Calculated properties

Compound, Symmetry, Case, Functional, Remark, Result
fluorite-type CoSi2, Fm-3m, "Ir substituting for Si, 1 in 32", GGA-PBEsol, doubtful, substitution energy 1.14 eV
yttrium germanide YGe3, "Cmcm, #63", "(100) surface plane, 10.0 Å thin film", vdW-DF3-opt1, -, density of states within about 0.2 eV of the Fermi level 0.639 states/eV per atom
Mg1 Se3 Te1 Zn3, "R3m, #160", "(11-20) surface plane, 4.1 Å thin film", HSE, -, surface energy 0.26 J/m²
elpasolite Rb2KNiF6, -, "neutral vacancy on the potassium sublattice, periodic cell with 40 atoms", HSE, -, density of states within about 0.4 eV of the Fermi level 0.068 states/eV per atom; spin polarisation near the Fermi level 49.73 %; net spin moment of the cell 3 μB; largest spin moment on one atom 0.863 μB
alpha-PbO2-type SnO2, Pbcn, "W substituting for Sn, 1 in 8", r2SCAN+D3(BJ), -, net spin moment of the cell 1.968 μB
intermetallic Pt3Cu4, "C2/m, #12", "(100) surface plane, 15.6 Å thin film", EAM (force field), -, surface energy 2.28 J/m²
B3 Si1, "Imma, #74", -, rMS-RPBEl, -, formation energy -0.04 eV per atom
Ag1 Ca4 Cu3 F4 Te4, "I-42m, #121", -, HSE, doubtful: it includes the strain energy of another functional's geometry, energy of mixing from CaCuTeF and CaAgTeF in the P4/nmm structure 8.922 meV/atom
δ′-dititanium nitride, -, "substitutional cadmium on the titanium site, 1/20 substitution", LDA, -, density of states within about 0.4 eV of the Fermi level 0.550 states/eV per atom
Cd1 S1 Te2 Zn2, "I-4m2, #119", -, GGA-PBEsol, -, elastic constant C13 44.46 GPa; elastic constant C33 70.79 GPa; elastic constant C44 26.22 GPa; Poisson's ratio (Hill average) 0.329; longitudinal speed of sound in a polycrystal 3.830 km/s; transverse speed of sound in a polycrystal 1.934 km/s
barium iron silicide BaFeSi3, -, "(100)-cut slab, thickness t ≈ 8 Å (ordered-cell indices)", HSE, -, density of states within about 0.2 eV of the Fermi level 0.199 states/eV per atom; spin polarisation near the Fermi level 21.33 %; largest spin moment on one atom 2.788 μB
barium tungsten oxide, "P2_1/m, #11", -, HSE, -, shortest distance between two atoms 1.774 Å
gadolinium aluminum carbide GdAl3C3, "P6_3/mmc, #194", "neutral carbon antisite on the aluminum site (3-fold site), 42-atom supercell, referenced to the pure elements", PET-OMat-S (machine-learned potential), -, formation energy 4.36 eV
fluorite-type platinum dialuminide, -, "substitutional cadmium on the platinum site, 1/16 substitution", PET-MAD-S 1.6 (machine-learned potential), -, substitution energy 3.42 eV
intermetallic Au6Ag, "P4/mmm, #123", "substitutional zinc on the silver site, 1/4 substitution", LDA, doubtful: it includes the strain energy of another functional's geometry, substitution energy -0.43 eV
cerium silver silicide CeAgSi2, "Cmcm, #63", "(001) surface plane, 8.3 Å thin film", HSE03, -, magnetic moment 0.26 μB per atom